Computed values

Task: estimate the hybrid DFT (HSE06) result for Ni(B) in cubic BAs (charge -1, 2 unpaired electrons) (remark: from a small supercell, whose images affect the defect strongly; rough, as an atom is too loosely held to be harmonic).
Answer: stretching force constant between nickel and each of its 4 nearest arsenic atoms 11.7 eV/Å²